When RbNaO (#129) is calculated with G0W0@r²SCAN (with r²SCAN's spin-orbit coupling added), the theoretical E_g^dir (G0W0+SOC) is 4.83 eV and the lowest direct bandgap relative to the fundamental bandgap (one-shot GW with spin-orbit interaction) is 0.14 eV.
When Bi₂AuGeSe₅ (#10) is calculated with an optimally tuned hybrid (PBE-based), the tuned short-range Hartree–Fock exchange fraction is 20.9 % and the Wannier function spread (tuning orbital) is 4.34 Å².
We ran r²SCAN+rVV10 on 2H-lead iodide and found that its electron effective mass for density of states calculations is 0.45 m_0, its smallest principal value of the conduction-band effective mass tensor is 0.27 m_0, its m*_e along the heaviest axis is 1.56 m_0, its energy separation to the next conduction band at the CBM is 0.88 eV, its hole density-of-states effective mass is 1.15 m_0 and its hole effective mass in the lightest direction is 0.88 m_0.
When Tl₂BiGaTe₄ (#121) is calculated with r²SCAN+rVV10, the volume is 33 Å^3/atom.
When PbPa₂ZrO₈ (#82) is calculated with DFT-r2SCAN, the magnetic moment is 0.0 μB per atom.
We ran HSE06 with spin-orbit coupling on AlTe (aluminum monotelluride) (#194) and found that its difference between the direct and fundamental band gaps (HSE06+SOC) is 1.05 eV and its spin–orbit lowering of the HSE06 gap E_g is 0.10 eV.
We ran a calculation of effective masses (r²SCAN on HSE06's structure, without spin-orbit coupling) on γ-triphosphorus pentanitride and found that its hole effective mass in the lightest direction is 0.43 m_0, its effective hole mass m_h* along the direction of largest mass is 3.98 m_0, its separation ΔE between the top valence band and the next lower band at the hole band edge is 1.87 eV, its smallest vertical gap to the next band up among states near the conduction band edge is 1.00 eV and its minimum VB1–VB2 splitting over states near the VBM is 1.55 eV.
When TbScTa₂O₈ (#3) is calculated with DFT-r2SCAN, the density is 7.90 g/cm^3.